When LiMnBi2 (space group P4/nmm) is calculated with r²SCAN (remark: not the ground state), the DOS within ~0.2 eV of EF is 0.604 states/eV per atom, the spin polarisation near the Fermi level is -28.62 % and the highest spin moment of any atom is 3.932 μB.
When TiNb7 (space group P2/m) (constrained to the TiMo7 lattice) is calculated with r²SCAN, the DOS within ~0.2 eV of EF is 1.238 states/eV per atom.
When MoRuSi (space group P-62m) is calculated with DFT-LDA (remark: doubtful: the average over energy may be far from the value at the Fermi level itself, and can even change the other way), the DOS within ~0.2 eV of EF is 1.025 states/eV per atom.
When ordered W0.5Mo0.5 (space group Ama2) (+2.4% axial strain along [010] at fixed cross-section) is calculated with r²SCAN, the DOS within ~0.2 eV of EF is 0.388 states/eV per atom, the ΔE vs. the undeformed cell is 11.97 meV/atom and the axial stress under uniaxial loading (tensile positive) is 9.958 GPa.
We ran GGA-PBEsol on MoAg (space group Cmmm) (uniaxially strained by +2% along [001]) and found that its DOS within ~0.2 eV of EF is 0.677 states/eV per atom, its mean Fermi speed is 5.570 10⁵ m/s, its ΔE vs. the undeformed cell is 2.484 meV/atom and its axial stress under uniaxial loading (tensile positive) is 1.946 GPa.
We ran GGA-PBE on ZrTiN2 (space group P4/mmm) (at 3 GPa) and found that its DOS within ~0.2 eV of EF is 0.425 states/eV per atom and its mean Fermi speed is 7.130 10⁵ m/s.
When Zr6NiTe2 (space group P-62m) (biaxially strained by +3.6% in the (0001) plane) is calculated with DFT-LDA, the DOS within ~0.2 eV of EF is 0.740 states/eV per atom.
We ran rSCAN on HfTiN (space group Pmn21) and found that its DOS within ~0.2 eV of EF is 0.432 states/eV per atom.